Calculated properties

HfGe2O6 (C2/c), electrons
functional: r²SCAN + spin-orbit coupling
highest power factor over relaxation time (300 K): 3.2 ×10¹⁰ W/(m K² s)
highest power factor over relaxation time (600 K): 9.0 ×10¹⁰ W/(m K² s)
highest power factor over relaxation time (900 K): 17 ×10¹⁰ W/(m K² s)

cesium molybdenum sulfide CsMo3S3 (P63/m, no. 176)
functional: r²SCAN + spin-orbit coupling
remark: The undoped crystal's own electrons and holes change the coefficient by 10 μV/K or more up to 10²⁰ per cm³ at 300 K, up to 10²⁰ at 600 K and up to 10²⁰ at 900 K, and the second set's often at heavier doping and lower temperature too. Those values, of which some even have their sign reversed, hang on the gap, and on giving electrons and holes the same relaxation time. r2SCAN usually makes a gap too narrow. HSE06 gives these bands a gap of 0.02 eV
undoped conductivity over relaxation time (a, 300 K): 0.0054 ×10¹⁸ per Ω m s
undoped conductivity over relaxation time (a, 600 K): 0.012 ×10¹⁸ per Ω m s
undoped conductivity over relaxation time (a, 900 K): 0.020 ×10¹⁸ per Ω m s
undoped conductivity over relaxation time (c, 300 K): 170 ×10¹⁸ per Ω m s
undoped conductivity over relaxation time (c, 600 K): 210 ×10¹⁸ per Ω m s
undoped conductivity over relaxation time (c, 900 K): 210 ×10¹⁸ per Ω m s